DFT results

InGaZnO4 (amorphous, quench rate = 3 K/ps), 11 non-hydroxyl O atoms (those within 4 Å of the defect) at interstitial H (charge -1; as a hydroxyl; nearest metals In at 2.3 Å, Ga at 2.5 Å, In at 2.5 Å, Ga at 2.8 Å and Zn at 3.0 Å)
functional: r²SCAN
remark: not checked against measurements; a learned potential made the glass; metals trap two of the electrons, and in HSE06 such forms are almost never as stable as charge +1; without the cell's charged background, about 0.2 eV higher per unit of positive charge
mean initial-state ΔEB(O 1s) relative to the same atoms with no defect: 0.13 eV